{"compound": "La3Zn4Si2", "space_group": "P-62m", "system": "same cell size and shape as Sc3Zn4Si2", "method": "DFT (PBEsol)", "electronic density of states near the Fermi level (within about 0.2 eV) [states/eV per atom]": 0.484, "modulus of rigidity (Hill average) [GPa]": 58.70, "VRH-averaged elastic modulus E [GPa]": 158.9, "elastic stiffness c11 [GPa]": 208.1, "elastic stiffness c12 [GPa]": 139.2, "elastic stiffness c13 [GPa]": 174.2}
{"compound": "Cd2SnSiAs4", "space_group": "I-42m", "method": "r2SCAN+rVV10", "electronic density of states near the Fermi level (within about 0.2 eV) [states/eV per atom]": 0.059}
{"compound": "Zr6CuP2", "space_group": "P-62m", "method": "r2SCAN meta-GGA", "electronic density of states near the Fermi level (within about 0.2 eV) [states/eV per atom]": 0.871, "modulus of rigidity (Hill average) [GPa]": 70.52, "VRH-averaged elastic modulus E [GPa]": 179.5, "elastic stiffness c11 [GPa]": 221.9, "elastic stiffness c12 [GPa]": 92.08, "elastic stiffness c13 [GPa]": 89.49}
{"compound": "silver antimony telluride (AgSbTe2)", "space_group": "Amm2", "method": "HSE06 hybrid DFT", "electronic density of states near the Fermi level (within about 0.2 eV) [states/eV per atom]": 0.246, "average vF [10⁵ m/s]": 6.657}
{"compound": "WC-type niobium mononitride", "system": "+2.25% shear deformation between [1-100] and [0001]", "method": "DFT-LDA", "electronic density of states near the Fermi level (within about 0.2 eV) [states/eV per atom]": 0.131}
{"compound": "Ru2TiNiAl4", "space_group": "P4mm", "method": "HSE06 hybrid DFT", "electronic density of states near the Fermi level (within about 0.2 eV) [states/eV per atom]": 0.312}
{"compound": "B2 RuGa", "space_group": "Pm-3m", "system": "biaxial ε∥ = +0.75%, (001) plane", "method": "SCAN", "electronic density of states near the Fermi level (within about 0.2 eV) [states/eV per atom]": 0.818, "average vF [10⁵ m/s]": 5.215, "elastic strain energy [meV/atom]": 1.452, "average in-plane normal stress (+ tensile, − compressive) [GPa]": 2.746}
{"compound": "Ta2WS2Se4", "space_group": "P3m1", "method": "DFT-LDA", "electronic density of states near the Fermi level (within about 0.2 eV) [states/eV per atom]": 0.543}
{"compound": "Mn4C", "space_group": "Pm-3m", "system": "on the lattice of Mn4N", "method": "HSE06 hybrid DFT", "electronic density of states near the Fermi level (within about 0.2 eV) [states/eV per atom]": 0.538, "spin polarisation near the Fermi level [%]": -54.12, "modulus of rigidity (Hill average) [GPa]": 51.61, "VRH-averaged elastic modulus E [GPa]": 132.3, "elastic stiffness c11 [GPa]": 135.2, "elastic stiffness c12 [GPa]": 83.74}
{"compound": "TaNiGa", "space_group": "P-62m", "method": "MN15-L", "electronic density of states near the Fermi level (within about 0.2 eV) [states/eV per atom]": 0.444}
{"compound": "YMn2P2", "space_group": "I4/mmm", "method": "r2SCAN meta-GGA", "remark": "doubtful: it relaxed to a cell whose proportions differ from the given one's by over 8%", "electronic density of states near the Fermi level (within about 0.2 eV) [states/eV per atom]": 0.528, "spin polarisation near the Fermi level [%]": 38.77, "maximum local spin moment [μB]": 2.477}
{"compound": "TaPtS4", "space_group": "P2/m", "system": "at p = 2 GPa", "method": "HSE06+D3(BJ)", "electronic density of states near the Fermi level (within about 0.2 eV) [states/eV per atom]": 0.432}